First-principles data

In7GaAs8 (space group Pm), -1.5% biaxial strain in the (001) plane | MACE-MPA-0 (machine-learned potential) | energy relative to the unstrained cell: 4.401 meV/atom | mean in-plane stress, positive in tension: -1.652 GPa
Au3Cu5Sb8 (space group No. 164), under biaxial strain of +2% in the (0001) plane, other dimensions fixed | MACE-MPA-0 (machine-learned potential) | energy relative to the unstrained cell: 8.997 meV/atom | mean in-plane stress, positive in tension: 3.174 GPa